Task: estimate the optB88-vdW//rev-vdW-DF2 result for the elementary step HCOOH* → HCOO* + H* on CH3-covered Ru(0001) with 5.9 preadsorbed CH3 per nm² (periodic surface cell of 1.02 square nanometres) (remark: the same calculation in rev-vdW-DF2 missed its lab check on clean surfaces' barriers; any barrier to entering the layer is left out).
Answer: energy of the transition state relative to the gas-phase reactant -0.72 eV

Task: estimate the optB88-vdW//rev-vdW-DF2 result for the reaction Ir(CH2CHCHCH2)(Cp)* → Ir(CH2CHCCH2)(Cp)* + H* on Ir(211) precovered with 7.7 NH per nm² (1.82 nm² cell) (remark: the same calculation in rev-vdW-DF2 missed its lab check on clean surfaces' barriers; the barrier may be too high, as the path starts above the reactants' lowest state; any barrier to entering the layer is left out).
Answer: energy of the transition state relative to the gas-phase reactant -0.82 eV

Task: estimate the rev-vdW-DF2 result for the reaction HCl* → Cl* + H* on Si-terminated Mo3Si(110) precovered with 11.8 O per nm² (periodic surface cell of 1.35 square nanometres) (remark: this method missed its lab check on clean surfaces' barriers; the layer has a lower arrangement that the search missed; the surface itself rearranges).
Answer: energy of the transition state relative to the gas-phase reactant 0.37 eV

Task: estimate the r2SCAN+rVV10//rev-vdW-DF2 result for the formation of ScBr2* and Br* from ScBr3* on the Al/Sc-terminated Al3Sc(111) slab with CH3 preadsorbed at a surface density of 8.6 nm⁻² (periodic surface cell of 1.16 square nanometres) (remark: the same calculation in rev-vdW-DF2 missed its lab check on clean surfaces' barriers; the barrier may be too high, as the path starts above the reactants' lowest state; the saddle has no imaginary mode on a rigid slab).
Answer: energy of the transition state relative to the gas-phase reactant 0.19 eV

Q: What does rev-vdW-DF2 give for bond scission in SiH3CH3* to give CH3* and SiH3* on Si-terminated NbSi2(10-12) with a pre-existing F adlayer of 16.3 atoms per nm² (periodic surface cell of 1.53 square nanometres) (remark: this method missed its lab check on clean surfaces' barriers; the layer has a lower arrangement that the search missed; the surface itself rearranges; the layer rearranges into a higher form than its reference, and a lower one may exist; may include a further rebuilding of the surface; a lower path, on which other bonds change too, may exist)?
A: The energy of the transition state relative to the gas-phase reactant is 4.29 eV.

Q: What does rev-vdW-DF2 give for the reaction Rh(C2H4)2(Cp)* → Rh(cyclo[CCHCHCHCH])(C2H4)2* + H* on Rh(211) precovered with 11.2 H per nm² (periodic surface cell of 1.78 square nanometres) (remark: this method missed its lab check on clean surfaces' barriers)?
A: The energy of the transition state relative to the gas-phase reactant is -1.56 eV.

Q: What does rev-vdW-DF2 give for the reaction CH2CHNCCH2* → CH2CNCCH2* + H* on Co/Si-terminated CoSi2(110) (remark: this method missed its lab check)?
A: The energy of the transition state relative to the gas-phase reactant is -2.18 eV.

Task: estimate the optB88-vdW//rev-vdW-DF2 result for SiH3N(CH3)2* dissociation into SiH2N(CH3)2* and H* on the Si-terminated (112) surface of tetragonal MoSi2 with 5.6 preadsorbed I atoms per nm² (periodic surface cell of 1.24 square nanometres) (remark: the same calculation in rev-vdW-DF2 missed its lab check on clean surfaces' barriers; the surface itself rearranges; the layer rearranges into a higher form than its reference, and a lower one may exist; the search may have missed a lower arrangement of the layer; any barrier to entering the layer is left out).
Answer: energy of the transition state relative to the gas-phase reactant 0.17 eV

Task: estimate the r2SCAN+rVV10//rev-vdW-DF2 result for the reaction TiF4* → TiF3* + F* on Al-terminated Al3Ti(110) precovered with 15.0 F per nm² (1.4 nm² cell) (remark: the same calculation in rev-vdW-DF2 missed its lab check on clean surfaces' barriers; the layer has a lower arrangement that the search missed; the surface itself rearranges; the layer rearranges into a higher form than its reference, and a lower one may exist; may include a further rebuilding of the surface; a lower path, on which other bonds change too, may exist; only an estimate, as no saddle converged).
Answer: energy of the transition state relative to the gas-phase reactant 2.14 eV

Q: What does RPBE//rev-vdW-DF2 give for the reaction Mo(PhEt)2* → Mo(PhEt)* + PhEt* on Mo(110) precovered with 9.1 O per nm² (1.75 nm² cell, PhEt: ethylbenzene) (remark: the path may rise further; any barrier to entering the layer is left out; only an estimate, as no saddle converged)?
A: The energy of the transition state relative to the gas-phase reactant is 1.78 eV.

Task: estimate the rev-vdW-DF2 result for AlI3* → AlI2* + I* on Ta-precovered, Al-terminated Al3Ta(110) (17.9 Ta/nm²) (periodic surface cell of 1.4 square nanometres) (remark: this method missed its lab check on clean surfaces' barriers; further bonds break past the saddle).
Answer: energy of the transition state relative to the gas-phase reactant -4.23 eV and energy of the transition state less that on the clean surface, both relative to the gas -1.90 eV

Task: estimate the r2SCAN+rVV10//rev-vdW-DF2 result for the reaction SiFI3* → SiI3* + F* on Ni/Si-terminated NiSi(010) (axes b < a < c) (remark: the same calculation in rev-vdW-DF2 missed its lab check; it probably has a faster way to split; only an estimate, as no saddle converged; a reactant or product has no intact minimum).
Answer: energy of the transition state relative to the gas-phase reactant -1.17 eV